DFT results

Crystal; System; Theory; Remark; Result
amorphous indium gallium oxide with an atomic In:Ga ratio of 1:2; "11 non-hydroxyl O atoms (those within 4 Å of the defect) at interstitial H (charge -1; as a hydroxyl; nearest metals Ga at 2.4 Å, Ga at 2.5 Å, Ga at 2.7 Å, Ga at 2.8 Å and In at 3.2 Å)"; r2SCAN meta-GGA; "not checked against measurements; a learned potential made the glass; it may ionize in a larger cell; metals trap two of the electrons, and in HSE06 such forms are almost never as stable as charge +1; without the cell's charged background, about 0.2 eV higher per unit of positive charge"; mean initial-state O 1s binding-energy shift (relative to the same atoms without the defect) -0.02 eV
amorphous indium zinc oxide with an atomic In:Zn ratio of 5:1; "13 non-hydroxyl O atoms (those within 4 Å of the defect) at interstitial H (charge -1; as a hydroxyl; nearest metals Zn at 2.5 Å, In at 2.6 Å, In at 2.6 Å, In at 2.7 Å and In at 3.1 Å)"; r2SCAN meta-GGA; "not checked against measurements; a learned potential made the glass; it may ionize in a larger cell; metals trap two of the electrons, and in HSE06 such forms are almost never as stable as charge +1; includes a lasting rearrangement of the glass; without the cell's charged background, about 0.2 eV higher per unit of positive charge"; mean initial-state O 1s binding-energy shift (relative to the same atoms without the defect) -0.09 eV
amorphous InGaZnO4 generated with a cooling rate of 3 K/ps; "11 O atoms (those within 4 Å of the defect) at an O vacancy (charge +2; the missing O was bonded to 2 In and 2 Zn; nearest metals Zn at 2.1 Å, In at 2.2 Å, In at 2.3 Å, Zn at 2.5 Å and Ga at 2.7 Å)"; r2SCAN meta-GGA; "not checked against measurements; a learned potential made the glass; includes a lasting rearrangement of the glass; without the cell's charged background, about 0.2 eV higher per unit of positive charge"; mean initial-state O 1s binding-energy shift (relative to the same atoms without the defect) 0.18 eV
amorphous In-Ga-Zn oxide (In:Ga:Zn = 1:4:1); "13 O atoms (those within 4 Å of the defect) at an O vacancy (charge +2; the missing O was bonded to 2 Ga and 1 Zn; nearest metals Ga at 1.6 Å, Ga at 2.4 Å, Zn at 2.7 Å, Ga at 3.0 Å and Ga at 3.5 Å)"; r2SCAN meta-GGA; "not checked against measurements; a learned potential made the glass; includes a lasting rearrangement of the glass; without the cell's charged background, about 0.2 eV higher per unit of positive charge"; mean initial-state O 1s binding-energy shift (relative to the same atoms without the defect) 0.41 eV
amorphous indium zinc oxide with an atomic In:Zn ratio of 1:2; "10 non-hydroxyl O atoms (those within 4 Å of the defect) at interstitial H (charge -1; as a hydroxyl; nearest metals Zn at 2.5 Å, Zn at 2.6 Å, Zn at 2.7 Å, Zn at 2.8 Å and Zn at 2.9 Å)"; r2SCAN meta-GGA; "not checked against measurements; a learned potential made the glass; it may ionize in a larger cell; metals trap two of the electrons, and in HSE06 such forms are almost never as stable as charge +1; includes a lasting rearrangement of the glass; without the cell's charged background, about 0.2 eV higher per unit of positive charge"; mean initial-state O 1s binding-energy shift (relative to the same atoms without the defect) 0.02 eV
amorphous HfO2 on amorphous InGaZn4O7; model's 11 O atoms bonded to two Hf and one Zn in the amorphous HfO2 in a stack; PBEsol on HSE06 geometries; "atoms' shifts narrowly missed their lab check; one small model of the interface"; "mean initial-state O 1s binding-energy shift (relative to the mean line inside the amorphous HfO2) -0.01 eV; lowest initial-state O 1s binding-energy shift (relative to the mean line inside the amorphous HfO2) -0.69 eV; highest initial-state O 1s binding-energy shift (relative to the mean line inside the amorphous HfO2) 0.36 eV"
amorphous In-Ga-Zn-O (In:Ga:Zn = 1:2:1); "11 non-hydroxyl O atoms (those within 4 Å of the defect) at interstitial H (charge -1; as a hydroxyl; nearest metals Ga at 2.3 Å, Ga at 2.4 Å, In at 2.5 Å, Ga at 2.6 Å and In at 2.9 Å)"; r2SCAN meta-GGA; "not checked against measurements; a learned potential made the glass; metals trap two of the electrons, and in HSE06 such forms are almost never as stable as charge +1; includes a lasting rearrangement of the glass; without the cell's charged background, about 0.2 eV higher per unit of positive charge"; mean initial-state O 1s binding-energy shift (relative to the same atoms without the defect) -0.18 eV
amorphous In-Ga-Zn-O (In:Ga:Zn = 2:3:1); "11 O atoms (those within 4 Å of the defect) at an O vacancy (charge +2; the missing O was bonded to 3 In and 1 Ga; nearest metals In at 2.4 Å, In at 2.4 Å, In at 2.5 Å, Ga at 2.6 Å and Ga at 2.6 Å)"; r2SCAN meta-GGA; "not checked against measurements; a learned potential made the glass; includes a lasting rearrangement of the glass; without the cell's charged background, about 0.2 eV higher per unit of positive charge"; mean initial-state O 1s binding-energy shift (relative to the same atoms without the defect) 0.18 eV
amorphous indium gallium oxide with an atomic In:Ga ratio of 2:1; "14 O atoms (those within 4 Å of the defect) at an O vacancy holding two H (charge 0; as two H on metals; the missing O was bonded to 2 In and 2 Ga; nearest metals Ga at 2.0 Å, Ga at 2.0 Å, In at 2.6 Å, In at 2.6 Å and Ga at 3.5 Å)"; r2SCAN meta-GGA; "not checked against measurements; a learned potential made the glass"; mean initial-state O 1s binding-energy shift (relative to the same atoms without the defect) -0.07 eV
amorphous In-Zn oxide (In:Zn = 1:5); "11 non-hydroxyl O atoms (those within 4 Å of the defect) at interstitial H (charge -1; as a hydroxyl; nearest metals Zn at 2.4 Å, Zn at 2.4 Å, Zn at 2.5 Å, Zn at 2.6 Å and Zn at 2.6 Å)"; r2SCAN meta-GGA; "not checked against measurements; a learned potential made the glass; it may ionize in a larger cell; metals trap two of the electrons, and in HSE06 such forms are almost never as stable as charge +1; includes a lasting rearrangement of the glass; without the cell's charged background, about 0.2 eV higher per unit of positive charge"; mean initial-state O 1s binding-energy shift (relative to the same atoms without the defect) 0.04 eV
amorphous indium zinc oxide with an atomic In:Zn ratio of 2:1; "10 O atoms (those within 4 Å of the defect) at interstitial H (charge -1; as H on metal; nearest metals In at 1.9 Å, In at 2.0 Å, Zn at 2.5 Å, Zn at 2.8 Å and In at 3.0 Å)"; r2SCAN meta-GGA; "not checked against measurements; a learned potential made the glass; usually not the lowest form at this charge; without the cell's charged background, about 0.2 eV higher per unit of positive charge"; mean initial-state O 1s binding-energy shift (relative to the same atoms without the defect) -0.14 eV
amorphous In-Ga oxide (In:Ga = 1:5); "12 O atoms (those within 4 Å of the defect) at an O vacancy (charge +2; the missing O was bonded to 3 Ga; nearest metals Ga at 1.8 Å, Ga at 2.3 Å, Ga at 2.4 Å, Ga at 2.5 Å and In at 3.5 Å)"; r2SCAN meta-GGA; "not checked against measurements; a learned potential made the glass; without the cell's charged background, about 0.2 eV higher per unit of positive charge"; mean initial-state O 1s binding-energy shift (relative to the same atoms without the defect) 0.43 eV